DFT results

Compound; System; Functional; Remark; Result
AlN(10-10), with one NH2 on each top Al and one H on each top N; "gain peak (mostly the C-H stretch of CH3 bonded to N; the lower in wavenumber of 2 such) in the infrared difference spectrum (after less before, reacting groups only, field normal to the surface, 20 cm-1 line width) of the step N-H* + Hf(NMe2)4 → N-Hf(NMe2)3* + HNMe2, 0.9 nm² cell"; r²SCAN+rVV10; "noisy force constants; the product may have lower forms"; ω_harm 2954 cm^-1
CH3CHCH2 adsorbed on the Si-terminated NiSi2(111) surface; -; detailed balance with unit sticking on r²SCAN+rVV10//rev-vdW-DF2; the same calculation in rev-vdW-DF2 missed its lab check on binding energies; "log10(k_des/s⁻¹) at 200 °C 5.5; log10(k_des/s⁻¹) at 300 °C 7.6; log10(k_des/s⁻¹) at 400 °C 9.1"
Ni at the Rh/α-Al2O3 coincidence phase boundary, (111) plane of Rh against the Al-terminated (0001) plane of α-Al2O3; one solute atom per 0.75 nm², matched at 3:1 surface cells, rotated by 30°, Al2O3 strained by -2.2% and -2.2%; RPBE; "not checked against measurements; an idealized interface, with no sites tried inside the Al2O3; the cell's two interfaces act on each other across the thin layer"; E_seg at the most favorable segregation site, relative to a substitutional site in bulk Rh (negative if bound) -0.16 eV
amorphous TiO2 surface bearing 4.1 OH groups per nm²; reaction O-H* + TiCl4 → O-TiCl3* + HCl, 1.46 nm² cell; ωB97M-V//r²SCAN+rVV10; "r2SCAN+rVV10 missed its lab check on barriers; a higher saddle may lie on the way; one patch of a glass that a learned potential made; the adsorbed molecule has a nearly broken bond"; transition-state energy relative to the adsorbed state 0.60 eV
reaction Mo(acac)3(g) + 3/4 (CH3)2NNH2(g) → Mo(s) + 3/4 CH3NCH2(g) + 45/8 C2H4(g) + 3 CO2(g) + 3/4 HCN(g); acac: acetylacetonate; ωB97M-V with measured sublimation enthalpies; this method missed its lab check; ΔHr at 298 K 4.52 eV
TS of the silylation Pt(CH2CHCH2)2(g) + Si2H6(g) → Pt(CH2CHCH2)(SiH3)(g) + SiH3CH2CHCH2(g); singlet path, step 1 of 2; ωB97X-D3(BJ); -; "imaginary frequency magnitude 194 cm^-1; Pt–Si distance for the extra bond between the two reactants 2.69 Å; Mayer bond index of the additional Pt–Si bond joining the two reactants 0.30; Σq_Hirshfeld (atoms of reactant 1) 0.25 e"
amorphous InGaZnO4 of low density (4.75 g/cm³); "In atom (with a share of the trapped electrons; neighbours O at 2.02, 2.20 and 2.24 Å; nearest metal In at 2.77 Å; 2.14 Å from the defect) at an O vacancy holding one H (charge -1; as H on metal; the missing O was bonded to 2 In and 1 Zn; nearest metals In at 2.1 Å, In at 2.1 Å, Zn at 2.2 Å, Zn at 2.7 Å and Zn at 3.6 Å)"; r2SCAN meta-GGA; "not checked against measurements; a learned potential made the glass; metals trap two of the electrons, and in HSE06 such forms are almost never as stable as charge +1; without the cell's charged background, about 0.2 eV higher per unit of positive charge; with the core hole its sign may differ"; "initial-state In 1s core-level binding energy shift relative to the In average in the defect-free film 0.46 eV; initial-state chemical shift of the In 1s XPS binding energy from the same atom's defect-free value 0.36 eV"
C5Me5H adsorbed on bare Cu(111); coverage 1.14 per nm², intact; r²SCAN+rVV10; -; "adsorbate net charge from Bader analysis -0.03 e; adsorbate-induced work-function shift, Δφ -1.10 eV"
the fourth transition state in the aqueous cleavage of the Si-N bond of SiF3-NHSiH3 (a cluster model of silicon nitride) by HF2⁻; "3 further explicit waters, etchant at 1 mol/L, associative path; at this point: Si-N breaks and H transfer"; ωB97M-V/SMD//B3LYP-D4; -; "Wiberg bond index of the Si–N bond to the leaving group 0.04; q_IAO(central Si) 2.04 e; IAO partial charge of the leaving nitrogen atom -1.02 e"
W on Mo's site beside a vacancy of Se in free-standing monolayer 2H-MoSe2; -; r²SCAN+rVV10 with spin–orbit coupling; such values missed their lab check; "ε(-/0) − Ev 1.25 eV; Ec − ε(-/0) 0.21 eV; (0/-1) transition level referenced to vacuum -4.23 eV"
methylated amorphous SiO2 with 2.8 Si-CH3/nm² and 1.4 OH/nm² (model of SiOCH); "reaction O-H* + RuCp2 → O-Ru(C5H5)* + CpH (RuCp2 = bis(cyclopentadienyl)ruthenium) at a full inhibitor layer of bis(dimethylamino)dimethylsilane (bound by SiMe2(NMe2)2 + H* → SiC4H12N* + C2H7N; 0.7 per nm²), 1.45 nm² cell, gas at 10 Pa"; transition-state theory on rev-vdW-DF2//r²SCAN+rVV10; "not checked against measurements; one patch of a glass that a learned potential made; the slab may have a lower form; with estimated vibrations"; "Arrhenius activation energy Ea with the adsorbed state as initial state, T = 250 °C 2.33 eV; lg(k/s⁻¹) for the reaction starting from the adsorbed state, 250 °C -10.4; log10(k_−1/s⁻¹) for the reverse step at 250 °C 6.9; Arrhenius activation energy for desorption of the gaseous product at 250 °C 1.41 eV; lg(k_des/s⁻¹) for gaseous product desorption, T = 250 °C 5.0; log10 of the reaction probability at 250 °C -24.2"
reaction Ti(CH3CH(CH2)CH3)(N(CH3)2)2Cl* + H* → Ti(N(CH3)2)2Cl* + CH3CH(CH3)CH3* on Al-terminated Al3Ti(110); -; harmonic transition-state theory on rev-vdW-DF2; this method missed its lab check on barriers; "log10 of the forward rate constant in site⁻¹ s⁻¹ at 200 °C and unit coverages 9.0; log10 of the forward rate constant in site⁻¹ s⁻¹ at 300 °C and unit coverages 9.8; log10 of the forward rate constant in site⁻¹ s⁻¹ at 400 °C and unit coverages 10.3; log10 of the reverse rate constant in s⁻¹ at 300 °C, per site at unit coverages -1.3"